With HSE06 (partly with r²SCAN force constants) + T-matrix and Boltzmann transport, we obtain for the Zn$_{\mathrm{Si}}$ defect in beta-Si$_{3}$N$_{4}$ (P6$_{3}$/m, no. 176) (N$_{defect}$ = 1e20 cm^-3, charge state -2, free-carrier scattering omitted) (remark: the same calculation in r2SCAN missed its lab check on dopants that give free carriers; the defect's scattering is probably a little low; may not be converged in the phonon mesh; this method makes the pure crystal's conductivity far too high) a lattice thermal conductivity at 300 K (perpendicular to c) of 62.3 W/(m K) and a lattice thermal conductivity at 300 K (along c) of 108 W/(m K).
Calculations on the second TS of H$_{3}$PO$_{4}$-promoted hydrolytic Si–N bond scission in aqueous Si(NH$_{2}$)F$_{2}$-N(SiH$_{3}$)$_{2}$ (a molecular model of silicon nitride) (3 further explicit waters, etchant at 1 mol/L, associative path; at this point: H transfer) with ωB97M-V/SMD//B3LYP-D4 yield a Si-N Wiberg bond order (bond to the leaving group) of 0.76, an intrinsic atomic orbital charge on the central Si of 1.87 e and an intrinsic atomic orbital charge on the leaving N of -1.31 e.
With transition-state theory on optB88-vdW//r²SCAN+rVV10, we obtain for HfCl4 adsorbed on a full inhibitor layer of aniline (bound by aniline + OH* → C6H6N* + H2O; 4.2 per nm²), less one molecule per cell, on amorphous HfO2 with 6.7 OH per nm² (1.19 nm² cell, gas at 10 Pa) (remark: not checked against measurements; it binds more strongly between the inhibitors; one patch of a glass that a learned potential made; rates may be too high at low temperature; with estimated vibrations) a log10 of the equilibrium fractional coverage by the intact molecule, ignoring reactions (250 °C) of -7.4.
Calculations on substitutional Ge at a site 4.6 Å below the Ru(10$\bar{1}$0) surface with BEEF-vdW on rescaled rev-vdW-DF2 geometries (remark: the same calculation in rev-vdW-DF2 missed its lab check on pure metals) yield a substitution energy (Ge taken from solid Ge, Ru returned to solid Ru) of 0.26 eV.
With hybrid DFT (HSE06), we obtain for Si on Ta's site in ferroelectric LiTaO3 (R3c) (remark: the host's gap is unsure; not checked against measurements) a transition level above valence band (+3/-1) of 1.61 eV and a transition level below conduction band (+3/-1) of 3.87 eV.
With transition-state theory on optB88-vdW//r²SCAN+rVV10 (no better than guessing on published processes), we obtain for the initial uptake of GeH4 with no inhibitor on Si0.5Ge0.5(100)-(2×1), with one Cl on each dimer atom versus amorphous SiO2 with 4.1 OH per nm² (partial pressure of the precursor: 10 Pa) (remark: r2SCAN+rVV10 missed its lab check on sticking probabilities; first steps on ideal surfaces, not a film's selectivity; one patch of a glass that a learned potential made; the limits are for a further step that takes 1 s or no time; the reference surface relaxed to a lower form; the slab has a lower form; this approach missed its lab check on selectivity) a lower limit of log10 of the uptake rate on Cl-terminated SiGe over that on SiO2 (400 °C) of -6.5, a lower limit of log10 of the uptake rate on Cl-terminated SiGe over that on SiO2 (500 °C) of -7.4, a lower limit of log10 of the uptake rate on Cl-terminated SiGe over that on SiO2 (600 °C) of -8.2, a upper limit of log10 of the uptake rate on Cl-terminated SiGe over that on SiO2 (400 °C) of 1.3, a upper limit of log10 of the uptake rate on Cl-terminated SiGe over that on SiO2 (500 °C) of 1.2 and a upper limit of log10 of the uptake rate on Cl-terminated SiGe over that on SiO2 (600 °C) of 1.2.
With r²SCAN ΔSCF on r²SCAN+rVV10 geometries, we obtain for a Cl atom (bonded to Si of the surface) of reacted Cl2 (split into Cl (on Si) and Cl (with no bond to the surface)) on silicon (100) surface (2×1) whose dimers each carry one hydrogen atom and one NH$_{2}$ group, with all the groups on the same side of the row (adsorbate coverage of 0.85 per nm²) (remark: other products may be lower) a core-level Cl 2p3/2 binding energy (from the vacuum level of the adsorbate-free surface, calibrated to one measured line) of 203.39 eV.
Calculations on the gas-phase dissociative ionization e⁻ + Ru(OH)4 → Ru(OH)3 + OH⁺ + 2 e⁻ with ωB97M-V//ωB97X-D3(BJ) (remark: not checked against measurements) yield a thermochemical threshold energy at 0 K of 15.77 eV.